Calculated properties

According to LAK on r2SCAN geometries, a Ga atom (bonded to 5 O at 1.83 to 2.19 Å) in indium gallium oxide (amorphous, 2 In per 1 Ga) (quenched structure 7, no defects) (remark: such values missed their lab check; a learned potential made the glass; the sign means little, as η is near 1) has a ⁷¹Ga C_Q of 12.1 MHz.
At the r²SCAN level, diffusion of the N self-interstitial along the Σ13 (510)[001] symmetric tilt grain boundary in rock-salt TiN (remark: not checked against measurements; may depend on the cell's width) shows an Em along [15̄0] of 4.30 eV, a minimum migration barrier over directions, relative to the bulk value of 0.46 eV and a migration barrier in the easiest direction minus the bulk's, plus the segregation energy of -4.42 eV.
At the r2SCAN molecular dynamics level, the recoil ejection of AlF from the surface of rearranged form of amorphous Al2O3 with F, then modified (O replaced by 2 F: 1.8 per nm²) (outward normal recoil of the entire AlF group, E = 13.15 eV (1 Al-O + 3 Al-F bonds to the substrate, Al depth 1.46 Å from the topmost atom), 1.11 nm² lateral cell, 0 K, 1 trajectory, ejected fragment = kicked atoms + ligands carried along − any that split off) (remark: a learned potential made the glass) shows a kinetic energy of the departing fragment along the surface normal at t = 7.32 fs of 11.43 eV, a kinetic energy of the departing fragment along the surface normal at t = 15.04 fs of 8.47 eV, a kinetic energy of the departing fragment along the surface normal at t = 23.94 fs of 5.53 eV, a kinetic energy of the departing fragment along the surface normal at t = 38.11 fs of 2.40 eV, a kinetic energy of the departing fragment along the surface normal at t = 55.69 fs of 1.53 eV and a kinetic energy of the departing fragment along the surface normal at t = 76.81 fs of 1.05 eV.
At the r²SCAN level, a Zn atom (bonded to 4 O; 2.14 Å from the defect) at an O vacancy (charge +2; the missing O was bonded to 3 In and 1 Zn; nearest metals Zn at 2.1 Å, In at 2.2 Å, In at 2.4 Å, In at 2.6 Å and In at 3.5 Å) in In-Ga-Zn oxide (amorphous, 2:1:3 metal atomic ratio) (remark: such values missed their lab check; a learned potential made the glass; includes a lasting rearrangement of the glass) shows a ⁶⁷Zn quadrupole coupling constant (C_Q) of 26.9 MHz and an electric field gradient asymmetry parameter of 0.20.
At the rev-vdW-DF2 level, CH₃CHI adsorbed on the Ru(0001) surface precovered with 2.9 × 10^14 CH₂CHCH₂/cm² (1.02 nm² of surface per periodic cell) (remark: an adsorbed state may be short-lived) shows an adsorbate net charge from Bader charge analysis of -0.29 e, a change in work function due to adsorption of -0.14 eV and a highest unscaled harmonic adsorbate frequency ω_max of 3013 cm⁻¹.
According to LDA, polar orthorhombic (Pca21) ZrO₂ with Ge on 6.25% of the cation sites and Ti on 6.25% of the cation sites (stress-free, Zr₂₈Ge₂Ti₂O₆₄ SQS supercell, one configuration) (remark: linear only in small fields) has a mean static relative permittivity at constant strain of 29.7, a long-axis (a) static dielectric constant, strain-clamped of 21.8, a κ along b (static, fixed strain) of 32.3 and a low-frequency dielectric constant along [001], the polar axis, at constant strain of 35.1.
According to r2SCAN+rVV10 on r2SCAN geometries, cleavage through a sheet of N on Si sites in the (001) plane of MoSi2 (space group I4/mmm) (C11b structure, 2.44 N per nm² or 1 per 4 primitive cells of the plane, neutral cell, cut between atomic planes 1.33 Å apart, with Si outermost on both sides) (remark: not checked against measurements) has a change in rigid work of separation per N atom relative to the pure crystal of -2.57 eV, a maximum traction under rigid separation (estimated at the r2SCAN peak-traction opening) of 30.6 GPa and a relative shift of the maximum traction from the pure-crystal value, estimated at the opening of maximum traction in r2SCAN of -15.9 %.
At the transition-state theory on r2SCAN+rVV10 level, a single Sb adatom at an A step (with a square microfacet) of Al(111) (remark: this method missed its lab check on barriers) shows a per-path rate constant for hopping along the foot of the step at 25 °C of 280000 s⁻¹, a per-path rate constant for hopping along the foot of the step at 100 °C of 6.6e+06 s⁻¹, a per-path rate constant for hopping along the foot of the step at 250 °C of 2.5e+08 s⁻¹ and a per-path rate constant for hopping along the foot of the step at 400 °C of 1.8e+09 s⁻¹.
According to r2SCAN+rVV10//rev-vdW-DF2, the loss of one H atom from adsorbed Pt(CH₂CHCH₂)₂ to the Pt(111) surface, leaving Pt(CH₂CHCH₂)(CH₂CCH₂)* and H* (remark: this method puts whole depositions too far uphill) has a reaction energy with each species adsorbed separately of -0.10 eV.
According to r²SCAN, a complex of a titanium dopant on a hafnium site and a magnesium dopant on a hafnium site in monoclinic HfO₂ (space group P2₁/c) (most stable configuration of each charge state) (remark: the pair may not be bound; the supercell may bias an open shell's anisotropy; not checked against measurements) has a formation energy shift per percent of tensile biaxial (001) strain, q = -3, at EF = EV of -48 meV/% and a slope of defect formation energy vs. tensile strain, uniaxial stress along [100], charge -3, Fermi level at the valence band edge of -127 meV/%.
At the RPBE//r2SCAN+rVV10 level, the reaction O-Fe(C5H5)* + H2S → O-Fe(SH)* + CpH (co-reactant's ligand exchange; following O-H* + FeCp2 → O-Fe(C5H5)* + CpH; the grafted Fe is bonded to one O and one OH of the surface) on α-cristobalite SiO2(101) with 4.9 single silanols per nm² (1.63 nm² cell) (remark: r2SCAN+rVV10 missed its lab check on barriers) shows a transition-state energy relative to the adsorbed state of 0.41 eV, a saddle-point energy relative to the separated reactants of 0.42 eV, a backward barrier from the adsorbed products of 0.71 eV and an energetic span δE, max(Ej − Ei) with state j after state i, desorption included of 0.42 eV.
According to r²SCAN, Cr at the Σ7 (321)[-111] symmetric tilt grain boundary in bcc Mo (one solute atom per 0.93 nm²) (remark: only its sign was checked against measurements) has a ΔW_sep per solute atom (Rice-Wang), solute at the most stable site of either fracture surface, negative for embrittlement of -0.04 eV and a change in work of separation per area, solute in the most favourable surface site on either side of the fracture of -0.01 J m⁻².
At the DD-PBE0 on HSE06 geometries level, Be on Si's site next to Ti on Si's site in 4H-SiC (space group P63mc) (4H polytype, charge -1, spin 1/2, on the hexagonal site of Si and the quasi-cubic site of Si, about C1 symmetry, nucleus: Be with 3 C at 1.82 to 1.84 Å, part of the defect, 2.25 Å from the atom with the most spin) shows an A_iso(⁹Be) of 2.52 MHz, an axial hyperfine constant (A∥ − a_iso)/2 of the ⁹Be nucleus of -1.41 MHz, an e²qQ/h (⁹Be) of 1.55 MHz and a ∫(ρ↑ − ρ↓) dV over the atom's Voronoi cell of 0.053 electrons.
At the PBEsol on r2SCAN geometries level, diffusion of interstitial iron in tetragonal Ti₂CN (space group I4₁/amd) (alloy with an ordered atomic arrangement) (remark: not checked against measurements) shows an Em along [100] of 0.25 eV, an Em (3D) of 0.97 eV and a formation energy of the highest transition state for Fe migration, referenced to bulk Fe of 6.13 eV.
According to r2SCAN+rVV10, a surface In atom (bonded to 5 O, and to Cl of the adsorbate; 1.6 Å below the adsorbate-free surface's top heavy atom) beside reacted HCl (split into Cl (on In) and H (on O)) on fluorinated (111) face of bixbyite-structured In₂O₃ carrying 3.4 bridging fluorine atoms per square nanometer (at a coverage of 0.56/nm²) (remark: other products may be lower) has a minimum bond distance r_min(In–O) of 2.07 Å, a distance from In to its farthest bonded O neighbor of 2.28 Å and a bond length between surface In and adsorbate Cl of 2.63 Å.
At the DD-PBE0 on HSE06 geometries level, a complex of interstitial fluorine and a fluorine dopant on an oxygen site in monoclinic ZrO₂ (charge +1, spin 1/2, on the O site with 3 Zr at a mean 2.09 Å, about C1 symmetry, nucleus: Zr with 7 O at 2.06 to 2.32 Å and 1 F at 2.18 Å, 2.24 Å from the atom with the most spin) shows a ⁹¹Zr quadrupole coupling constant CQ of -26.4 MHz and a ∫(ρ↑ − ρ↓) dV over the atom's Voronoi cell of -0.005 electrons.
At the RPBE//rev-vdW-DF2 level, *Al(CH₃CH(CH₂)CH₃)2Cl → *Al(CH₃CH(CH₂)CH₃)2 + *Cl on RuAl(110) (Al/Ru termination) (remark: this method puts whole depositions too far uphill) shows a reaction energy with each species adsorbed separately of 0.05 eV.
At the r²SCAN level, Ar trapped at a vacancy of N in tetragonal Ti₂N (space group P4₂/mnm) (Ar coordination: 6 Ti, includes vacancy creation, reference states: gaseous Ar, pure element for removed N) (remark: not checked against measurements) shows a dissolution energy neglecting zero-point vibrations of 11.47 eV and a ZPE-corrected solution energy of 11.52 eV.
At the ωB97M-V//r2SCAN+rVV10 level, the reaction OH* + HCOOH → O2CH* + H2O (surface group's replacement) on hydroxylated anatase TiO₂(001) with 4.7 terminal OH/nm² (cell cross-section 1.28 nm² parallel to the surface) (remark: not checked against measurements; a higher saddle may lie on the way; the saddle covers only a later part of the step; the saddle covers only part of the step) shows a backward barrier from the adsorbed products of -0.01 eV.
According to HISS, a complex of the gallium vacancy and an arsenic antisite on the gallium site in GaAs (net magnetization 2 μB (q = +1), 1 μB (q = 0)) (remark: the same atoms are lower as another defect; the spin is unsure; such values missed their lab check) has a reorganization energy in charge state +1, from the optimized geometry of charge state 0 of 0.19 eV, a Huang–Rhys S of the final charge state +1 after a vertical transition at the geometry of charge state 0 of 15, a ħΩ (charge +1, +1/0 configuration coordinate) of 12 meV, a reorganization energy in charge state 0, from the optimized geometry of charge state +1 of 0.30 eV, a Huang–Rhys S of the final charge state 0 after a vertical transition at the geometry of charge state +1 of 21 and a ħΩ (charge 0, +1/0 configuration coordinate) of 14 meV.
According to RPBE//r2SCAN+rVV10, the etch step Br2(g) → Br (on 1 S) + Br (on 2 Zn) (Br2 breaking its Br-Br bond) on bare ZnS(110) of the F4̄3m zinc-blende polymorph (simulation cell with a 1.22 nm² cross-section parallel to the surface) (remark: not checked against measurements) has an E_ads before reaction (negative = bound) of -0.04 eV and a reaction energy referenced to the separated reactants of 0.36 eV.
At the binary-encounter-Bethe (BEB) theory on G0W0 levels//ωB97X-D3(BJ) level, gaseous Ni(CO)2(NMe3) (name: dicarbonyl(trimethylamine)nickel) (remark: not checked against measurements) shows a maximum total ionisation cross section by electron impact of 22.4 Å² and an electron energy E_max at peak ionization cross section of 89 eV.
According to r2SCAN+rVV10, Mn/InSe monolayer with one upper-face Se monovacancy (one Mn atom, no substrate) (activated state for permeation through the membrane) has an atom height above the monolayer mid-plane of -0.45 Å, a QB(Mn) of 0.75 e, a Mn magnetic moment (Hirshfeld) of 4.28 μB, a M_tot of 5 μB and a shortest manganese–selenium distance of 2.62 Å.
At the HSE06 level, a sodium dopant on a zirconium site in HfZrO₄ (space group P2₁) (alloy with an ordered atomic arrangement) (remark: the host's gap may be too narrow) shows a (-1/+1) thermodynamic transition level above the valence band edge of 1.25 eV and a (-1/+1) thermodynamic transition level below the conduction band edge of 4.49 eV.